DFT results

At the r²SCAN+rVV10 level, gallium and lutetium co-doped AlN, rocksalt phase, at 16.7% and 16.7% of the cation sites, respectively (zero stress, one Al$_{32}$Ga$_{8}$Lu$_{8}$N$_{48}$ special quasirandom structure (SQS)) shows an effective coordination of N atoms of 5.6 and a mean N bond length of 2.085 Å.